Simulation summary

With DFT-r2SCAN, we obtain for Rb2Sb2OF10 (No. 14) a gap slope with pressure of 32.2 meV/GPa, a theoretical gap slope with log volume of -0.48 eV, a theoretical least direct gap slope with log volume of -0.48 eV and a hydrostatic bulk modulus of 15.0 GPa.
With r2SCAN+rVV10, we obtain for ordered SrTe0.5Se0.5 (No. 160) a gap slope with pressure of -52.8 meV/GPa, a theoretical gap slope with log volume of 2.12 eV, a theoretical least direct gap slope with log volume of 1.60 eV and a hydrostatic bulk modulus of 40.1 GPa.
Calculations on CdSb6S8I4 (No. 2) with r2SCAN+rVV10 yield a gap slope with pressure of -49.6 meV/GPa, a theoretical gap slope with log volume of 1.04 eV, a theoretical least direct gap slope with log volume of 0.63 eV and a hydrostatic bulk modulus of 21.0 GPa.
Calculations on cubic potassium calcium trichloride with r2SCAN+rVV10 yield a gap slope with pressure of 77.6 meV/GPa, a theoretical gap slope with log volume of -2.22 eV, a theoretical least direct gap slope with log volume of -2.16 eV and a hydrostatic bulk modulus of 28.6 GPa.